According to RPBE on r2SCAN+rVV10 geometries, a short-circuited Pt(111)/wurtzite Al0.67Sc0.33N(0001)/Pt(111) capacitor (8 cation planes thick, ordered alloy with zigzag chains of the rarer cation, fcc Pt strained to fit the film, single domain, with In in place of all the outermost cations at its top interface) (remark: not checked against measurements; a band edge is near the Fermi level in r2SCAN+rVV10, so carriers may spill into the film; an interface reacted) has a ΔΦ_Bn (mean of top and bottom interfaces, up minus down polarization) of 0.37 eV.